crystal & symmetry & system & functional & remark & ΔH$_{f}$ [eV atom⁻¹] \\
\hline
BiTaS2Se2 & Cm & - & PBE+D3(BJ) & - & -0.53 \\
La$_{2}$BC$_{3}$ & Amm2 & - & r2SCAN+SOC & doubtful: it includes the strain energy of another functional's geometry & -0.25 \\
Ga$_{3}$ScO$_{6}$ & R3 & - & DFT (LDA) & doubtful: it includes the strain energy of another functional's geometry & -2.47 \\
BAl3Sb2As2 & Amm2 & - & MS2 & doubtful: it includes the strain energy of another functional's geometry & -0.10 \\
boron monophosphide & P6$_{3}$/mmc & 2D form, 1L & rev-vdW-DF2 & - & 0.08 \\
AuIrRb$_{4}$C$_{4}$ & P-3m1 & - & PET-MAD-S 1.6 (machine-learned potential) & - & 0.03 \\
4H-PbI2 & P63mc & sheet, 1 layer & PBE+D3(BJ) & - & -0.87 \\
SnZrPb$_{2}$O$_{6}$ & Fm-3m & - & SevenNet-l3i5 (machine-learned potential) & - & -1.89 \\
Pt2Mo-type Ni$_{2}$V & Immm & - & DFT-PBE & - & -0.25 \\
Cd12Se9TeS2 & Cm & - & DFT-PBE & - & -0.60 \\
Mo$_{2}$Ti$_{2}$CN & I-4m2 & - & DFT-PBE & - & -0.60 \\
Al$_{2}$Ga$_{2}$Sb$_{3}$P & P3m1 & - & PET-OMAD-S (machine-learned potential) & - & -0.17 \\
spinel CdAl2S4 & Fd-3m & - & WC & doubtful: it includes the strain energy of another functional's geometry & -1.05 \\
tetragonal In2AlGaSb4 & I-42m, #121 & - & PET-MAD-S 1.6+D3(BJ) (machine-learned potential) & - & -0.20 \\
Cu2SSe & P3m1 & - & PET-MAD-S 1.6 (machine-learned potential) & - & -0.21 \\
TiV2W3N6 & Imm2 & - & DFT (LDA) & doubtful: it includes the strain energy of another functional's geometry & -1.26 \\
Sn$_{4}$S$_{5}$Se$_{3}$ & Cm & 2D form, 1L & PET-OMAD-S (machine-learned potential) & doubtful: it includes the strain energy of another functional's geometry & -0.39 \\
Zn$_{3}$Zr & P6$_{3}$/mmc & - & DFT-PBEsol & - & -0.30 \\
Tl4HF3 & - & sheet & MS2 & - & -1.01 \\
GeBiSbTe4 & R3m & sheet, 1 layer & MS2 & doubtful: it includes the strain energy of another functional's geometry & -0.12 \\
AlGa$_{2}$In$_{2}$PAs$_{4}$ & Cm & - & vdW-DF & doubtful: it includes the strain energy of another functional's geometry & -0.33 \\
VTiGe$_{2}$Si$_{2}$ & F222 & - & DFT-r2SCAN & - & -0.34 \\
Zn$_{3}$MgTe$_{4}$ & I-42m & - & SevenNet-l3i5 (machine-learned potential) & - & -0.58 \\
Sc$_{3}$Mg & Imm2 & - & MACE-MPA-0 (machine-learned potential) & - & 0.03 \\
GaAlTi$_{2}$O$_{6}$ & R3 & - & DFT-PBE & doubtful: it includes the strain energy of another functional's geometry & -2.51 \\
RbNiCl3 & P63/mmc & - & DFT (LDA) & not the ground state; doubtful: it includes the strain energy of another functional's geometry & -1.33 \\
ZnSn$_{3}$O$_{4}$ & Pmm2 & - & LAK & doubtful: it includes the strain energy of another functional's geometry & -1.40 \\
Ti$_{2}$Hf & C2/m & - & DFT (LDA) & doubtful: it includes the strain energy of another functional's geometry & 0.07 \\
AlIn$_{2}$N$_{3}$ & Cmc2$_{1}$ & - & PW91 & doubtful: it includes the strain energy of another functional's geometry & -0.55 \\
TaNb2WO8 & Cmm2 & - & DFT-r2SCAN & - & -2.58 \\
Ti2MoWS8 & Pm & - & PET-OMat-S (machine-learned potential) & doubtful: it includes the strain energy of another functional's geometry & -0.98 \\
TiZrSr$_{2}$O$_{6}$ & Fm-3m & - & DFT-PBEsol & - & -3.32 \\